First-principles data

## K2LiIrCl6 (I4/m)
PET-MAD-S 1.6 (machine-learned potential) results
elastic constant C44: 8.34 GPa
Poisson's ratio (Hill average): 0.340
longitudinal speed of sound in a polycrystal: 3.493 km/s
transverse speed of sound in a polycrystal: 1.721 km/s
elastic Debye temperature: 201.3 K